DFT results

Crystal & Space group & Theory & Remark & Stiffness matrix element C12 [GPa] & Stiffness matrix element C44 [GPa] & Maximum local spin moment [μ_B] & Poisson's ratio ν_H in the Hill approximation & Polycrystalline longitudinal sound velocity [km s⁻¹] & v_t (polycrystal) [km s⁻¹] \\
\hline
MoFe3 & Pm-3m & r2SCAN & doubtful & 197.7 & 127.7 & 1.819 & 0.359 & 5.799 & 2.721 \\
NbRuCoTi & F-43m & r2SCAN & not the ground state & 161.5 & 85.96 & 1.583 & 0.332 & 6.064 & 3.044 \\